Formula	Case	Theory	Remark	Surface stress σs parallel to the 4.40 Å side of the cell (+ tensile, − compressive) [N/m]	in-plane surface stress normal to the 4.40 Å lattice vector (positive = tensile) [N/m]	Shear surface stress along the 4.40 Å cell edge (absolute value) [N/m]
free-standing rutile (P42/mnm) GeO2(001) slab with 10 cation layers	without adsorbed species	r2SCAN+rVV10	not checked against measurements	4.72	4.72	0.00